ScAl (Pm-3m), dissolved Ni, rich limits set by the pure elements or spontaneous vacancies, ignoring other compounds; r2SCAN (remark: this method missed its lab check; may not be converged with the cell's size; this route is in doubt); equilibrium activation energy for diffusion by the Sc vacancy mechanism, relative to its most stable site (Sc-rich limit): 4.16 eV; activation energy for Sc-vacancy-mediated diffusion at equilibrium under Al-rich conditions, referenced to the most stable site: 1.99 eV